Calculated properties

Compound & Space group & System & Functional & Remark & Result \\
\hline
AlCl(ads) on Ni2Al3(10-11) with Al termination & - & - & rev-vdW-DF2 & - & minimum Al-Al bond length between adsorbate and surface 2.66 Å; r(Al–Cl) within the adsorbate 2.14 Å \\
alpha-cristobalite SiO2 (101) surface carrying 4.9 × 10¹⁴ single silanols/cm² & - & band of the Si-O stretch of OH bonded to Hf and Si (mixed with the torsion of OH bonded to Si; 2 modes per cell) at the reacting site before the step Hf-O-H* + AlMe3 → Hf-O-AlMe2* + CH4 (earlier: HfCl4 binds at O-H and loses Cl as HCl, then H2O replaces the grafted group's Cl with OH, releasing HCl (three times)), cell area 1.6 nm² & r2SCAN+rVV10 & not checked against measurements & IR intensity per cell with the field normal to the surface 31 km/mol \\
aqueous Si-O scission with OH⁻ as the etching species (SiF3-OSi(OH)3 cluster for SiO2) & - & associative alternative to the lowest reaction path identified, at 1 M etchant with 4 more explicit waters & r2SCAN-D4/SMD//B3LYP-D4 & this method missed its lab check; the vibrations don't confirm a saddle & activation free energy at 25 °C (largest rise from the reactants or any earlier minimum) 58.1 kJ/mol \\
W & Im-3m & Rh migration by the vacancy mechanism, on W's site, paired with a vacancy of W & PBEsol on r2SCAN geometries & not checked against measurements & activation energy for migration in three dimensions 1.70 eV; E_saddle,max (solute hops) − E_min (solute–vacancy pair) 1.02 eV; solute–vacancy binding enthalpy at 0 K (positive when the pair is bound) 0.61 eV \\
solid Mo(C4H7)(C5H5)(CO)2 (C4H7 has SMILES C=C([CH2-])C) & - & P21/c molecular solid, 4 f.u. in each primitive cell, hypothetical packing borrowed from the analogous chromium compound & rev-vdW-DF2 & this method missed its lab check on differences between like compounds; probably too high, as the crystal has no thermal expansion or disorder & molar sublimation entropy Δ_subS_m(298 K, 1 bar) 208 J/(mol K) \\
AlH(CH3)2* → Al(CH3)2* + H* on NiAl(110), Al/Ni termination, 2.4 OCH(CH3)CH2NMe2 per nm² precoverage & - & 1.64 nm² cell, dmap: 1-dimethylamino-2-propoxide & harmonic transition-state theory on rev-vdW-DF2 & this method missed its lab check on clean surfaces' barriers; the layer rearranges into a higher form than its reference, and a lower one may exist; an adsorbed state may be short-lived; the layer has a lower arrangement that the search missed; only an estimate, as no saddle converged & log10 of the rate constant of the forward reaction in s⁻¹ at 200 °C 13.0; log10 of the rate constant of the forward reaction in s⁻¹ at 300 °C 13.1; log10 of the rate constant of the forward reaction in s⁻¹ at 400 °C 12.9 \\
unsupported (010) nanosheet comprising 6 cationic layers of orthorhombic Pca21-ZrO2 & - & polar axis along c, 1 O per surface replaced by 2 F each, per 27 Å² cell & LDA on r2SCAN+rVV10 geometries & not checked against measurements; the bare film is only metastable & ΔE_rxn per O exchanged for 2 F (clean-slab reference, HF consumed, H2O formed, negative if favored) -2.563 eV \\
clean, dimerized Si0.5Ge0.5(100) with p(2x2) dimer buckling & - & W atom (in F5W; bonded to 5 F, and to 2 Ge of the surface) of reacted WF6 (split into F5W (on Ge and Si) and F (on Si)), surface coverage 0.82 nm⁻² & HSE06 ΔSCF on r2SCAN+rVV10 geometries & its lab check passed, but had no case like this; one random arrangement of the alloy; its calibration, in a metal, may not carry over; other products may be lower; less sure, as electrons probably drifted into a level that the hole pulls down; less sure for a transition metal in a compound & binding energy E_b of the tungsten 4f7/2 level with respect to the vacuum level of the surface without adsorbates (calibrated to one measured line) 39.89 eV \\
entrance-channel complex of the gas-phase AlF3 + GeH3 → AlF2 + GeH3F abstraction & - & 2S+1 = 2 & ωB97X-D3(BJ) & - & ΔS with respect to the free reactants at 298 K and 1 bar -123.1 J/(mol K); Al···Ge separation in the additional bonding contact between the reactants 2.79 Å; Al–Ge Mayer BO (additional inter-reactant bond) 0.37; q_Hirshfeld (first reactant fragment) -0.26 e; fragment spin population of reactant 1 0.29 \\
amorphous In-Ga oxide (In:Ga = 1:5) & - & Ga atom (bonded to 4 O at 1.82 to 1.90 Å), defect-free, quenched sample 3 & r2SCAN with semicore states & such values missed their lab check; a learned potential made the glass & ⁷¹Ga NMR quadrupolar coupling parameter C_Q 11.9 MHz \\
carbon & #227 & pair made of a substitutional Be atom and a substitutional N atom, charge +1, spin 1, about C3v symmetry, nucleus: C with 4 C at 1.53 to 1.55 Å, 2.42 Å from the atom with the most spin, mean of 3 alike & r2SCAN on HSE06 geometries & in a test radical the isotropic part was over 25% off the all-electron value & isotropic ¹³C hyperfine coupling constant 6.39 MHz; dipolar part of the ¹³C hyperfine interaction, (A∥ − A_iso)/2 2.11 MHz \\
amorphous gallium-zinc oxide (1:1 Ga:Zn) & - & Ga atom (bonded to 4 O; 3.13 Å from the defect) at an O vacancy holding one H (charge -1; as H on metal; the missing O was bonded to 1 Ga and 3 Zn; nearest metals Ga at 1.8 Å, Zn at 2.6 Å, Zn at 2.6 Å, Zn at 2.7 Å and Ga at 2.8 Å) & r²SCAN & not checked against measurements; a learned potential made the glass; metals trap two of the electrons; includes a lasting rearrangement of the glass; without the cell's charged background, about 0.2 eV higher per unit of positive charge; with the core hole its sign may differ & initial-state Ga 1s core-level shift (CLS) from the mean Ga binding energy in the defect-free film 0.39 eV; Ga 1s binding energy shift without final-state effects, relative to the same atom in the absence of the defect 0.02 eV \\
(100)-oriented Si slab with a 2×1 reconstruction and every dimer atom singly terminated by F & - & one impact of a neutral 75 eV Ar atom, θ = 0°, impact point 0.1 Å from the topmost atom, F, trajectory 0.11 Å from F sitting 1.5 Å above the top and 0.60 Å from top-level Si, T = 0 K, depth measured downward from the host's top atom, negative above it & r2SCAN molecular dynamics & one trajectory, not a mean & kinetic energy of the substrate at t = 0.7 fs 0.00 eV; kinetic energy of the substrate at t = 4.1 fs 0.00 eV; kinetic energy of the substrate at t = 7.5 fs 0.03 eV; kinetic energy of the substrate at t = 11.1 fs 1.61 eV; kinetic energy of the substrate at t = 14.5 fs 16.18 eV; kinetic energy of the substrate at t = 16.4 fs 28.74 eV \\
interstitial H near the interface of amorphous HfO2 on monolayer WSe2 & - & 0.4 Å into the monolayer WSe2 from interface 2, bonded to 1 O at charge +1, bonded to 1 Hf at charge -1 & r2SCAN+rVV10 & one site in one model; shallow levels aren't counted; its depth differs with its charge & energetically favoured defect charge q throughout the energy gap of single-layer WSe2 1 e \\
dinickel silicide & #62 & Ru diffusion by exchange with a vacancy, substitutional on the Ni site, paired with a Ni vacancy, b < a < c setting & optB86b-vdW on r2SCAN geometries & not checked against measurements & solute–vacancy binding enthalpy at 0 K (positive when the pair is bound) 0.11 eV \\
amorphous Ga-Zn oxide (Ga:Zn = 1:2) & - & O atom (bonded to 2 Ga and 1 Zn; 2.75 Å from the defect) at an O vacancy holding two H (charge 0; as two H on metals; the missing O was bonded to 4 Zn; nearest metals Zn at 1.6 Å, Zn at 1.8 Å, Zn at 2.3 Å, Zn at 2.6 Å and Zn at 3.4 Å) & r²SCAN & not checked against measurements; a learned potential made the glass; with the core hole its sign may differ & initial-state O 1s core-level shift (CLS) from the mean O binding energy in the defect-free film -0.16 eV; O 1s binding energy shift without final-state effects, relative to the same atom in the absence of the defect -0.19 eV \\
aluminum nitride & - & pair made of substitutional Ca on the Al site and substitutional Zn on the Al site, charge +1, spin 3/2, about Cs symmetry, nucleus: N with 3 Al at 1.90 to 1.95 Å and 1 Ca at 2.22 Å, with the most spin, mean of 2 alike & HSE & a state with opposed spins is lower; the ground state is unsure & smallest-magnitude principal value of the ¹⁴N hyperfine tensor -4.14 MHz; nitrogen-14 hyperfine interaction tensor eigenvalue with the middle absolute value -4.22 MHz; largest-magnitude principal value of the ¹⁴N hyperfine tensor 31.1 MHz; core-polarization contribution to the ¹⁴N isotropic hyperfine coupling constant -11.7 MHz \\
gaseous RuO2(GeH3O)(OH) & - & - & ωB97X-D3(BJ) & - & net dipole moment 2.88 D \\
the aqueous cleavage of the Sn-N bond of Sn(OH)3-NHSn(OH)3 (a cluster model of the oxidised surface of a nitride of Sn) by HF & - & 3 further explicit waters, etchant at 1 mol/L, a path on which the metal first binds the new group & ωB97M-V/SMD//B3LYP-D4 & this method missed its lab check; the metal has fewer neighbors than in many solids, so may react far more easily than its film; the metal may hold too few waters; ωB97M-V's barriers on metals are below measured ones; forms with a further bridge, which can be much lower, were left out & ΔE‡_elec(gas) contribution to ΔG‡ (25 °C) 106.1 kJ/mol; continuum solvation correction ΔΔG_solv to the free-energy barrier at 25 °C -37.7 kJ/mol; zero-point component ΔE_ZPE of the Gibbs activation energy at 25 °C -1.3 kJ/mol; ΔH‡_thermal (25 °C, excl. ZPE) -1.7 kJ/mol; −TΔ‡S (25 °C) 3.9 kJ/mol \\
the reaction Co(CH2CHCH2)(CO)3* → Co(CO)3* + CH2CHCH2* on Co/Si-terminated CoSi(100) precovered with 2.6 N(CH3)2 per nm² & - & 1.56 nm² cell & rev-vdW-DF2 & this method missed its lab check on clean surfaces' barriers; the path may rise further; only an estimate, as no saddle converged; further bonds break past the saddle & saddle-point energy with respect to the gaseous reactant -1.01 eV \\
a-InGaZnO4 (cooling rate 3 K/ps) & - & O atom (neighbours Ga at 1.80 Å (which has 4 O), Zn at 1.94 Å (4 O), Zn at 1.99 Å (5 O); 3.3 Å from the defect) at an O vacancy (charge 0; the missing O was bonded to 2 In, 1 Ga and 1 Zn; nearest metals Ga at 1.5 Å, Zn at 1.8 Å, In at 2.0 Å, In at 2.5 Å and Zn at 3.3 Å), 1 eV smearing, energy calibration from the experimental ZnO peak position & r2SCAN with a full core hole & not checked against measurements; a learned potential made the glass & O K-edge absorption cross section at the 1st of 3 peaks 0.95 Mb; O K-edge absorption cross section at the 2nd of 3 peaks 1.03 Mb; oxygen K-edge X-ray absorption cross section at peak 3 of 3 0.39 Mb \\
gaseous Ga(allyl)2 & - & name: bis(allyl)gallium & binary-encounter-Bethe (BEB) theory on G0W0 levels//ωB97X-D3(BJ) & not checked against measurements & energy of the electron-impact ionisation cross-section maximum 70 eV \\
β-silicon nitride & - & substitutional Cd on the Si site, q = -2, defect density 1×10²⁰ cm⁻³, without phonon-carrier scattering, orientational average & r2SCAN + T-matrix and Boltzmann transport & this method missed its lab check on dopants that give free carriers; the defect's scattering is probably a little low; this method makes the pure crystal's conductivity far too high & lattice thermal conductivity at 300 K with defect scattering from force-constant changes only 73.9 W/m-K \\
t-HfO2:In (P42/nmc) with 6.25% In on the cation sublattice and 1.56% charge-compensating V_O on the O sublattice & - & in-plane lattice fixed to the polar phase's (111) plane at 0% biaxial strain, most stable orientation of this phase, one Hf30In2O63 special quasirandom structure & r²SCAN & the same calculation in r2SCAN+rVV10 missed its lab check; the tetragonal cell is distorted, and is tetragonal only on average & energy difference from the polar Pca2_1 film, E − E_film(Pca2_1) 50.3 meV per formula unit \\